DFT results

- the reaction HCOOH* → CHOH* + O* on Mo(321) precovered with 3.0 (CH3)3CN per nm², 1.67 nm² cell: harmonic transition-state theory on rev-vdW-DF2 (remark: this method missed its lab check on clean surfaces' barriers; the layer has a lower arrangement that the search missed; counts from the reactant's rearranged layer; the search may have missed a lower arrangement of the layer; any barrier to entering the layer is left out) log10(reaction probability per collision from the gas) at 300 °C, site blocking by the layer ignored 0.0